Relaxed structures from a DFT study of the aqueous cleavage of the Sn-O bond of Sn(OH)3-OSi(OH)3 (a cluster model of a silicate of Sn) by acid hydrolysis with H3O⁺; 3 further explicit waters, hydrolysis

They can include metastable forms and fragments. Learned potentials proposed many of the starting structures.

The products' complex (15 H, 11 O, 1 Si and 1 Sn atoms, charge +1, singlet), relaxed in B3LYP-D4 in a continuum of water:
28
pbc="F F F"
O 3.198 0.328 -1.043
Si 3.215 1.436 0.195
O 2.756 0.613 1.518
O 4.747 1.97 0.341
O 2.226 2.685 -0.147
Sn -0.849 -0.079 -0.283
O -0.315 1.87 -0.348
O -2.637 0.292 0.949
O 0.828 -0.879 -1.466
O -1.337 -2.243 -0.044
O 0.268 -0.31 1.372
O -2.009 -0.206 -1.907
O -3.766 -2.12 1.107
H 3.5 0.619 -1.918
H 1.823 0.256 1.518
H 4.936 2.738 0.901
H -0.759 2.343 -1.071
H -3.189 -0.528 1.103
H -3.917 -2.532 1.973
H -1.273 -2.767 -0.861
H 1.73 -0.466 -1.331
H -2.449 0.672 1.825
H -2.243 -2.407 0.335
H 0.256 -1.23 1.68
H 0.661 -0.882 -2.425
H -2.088 0.664 -2.332
H -4.573 -2.284 0.592
H 1.259 2.45 -0.232
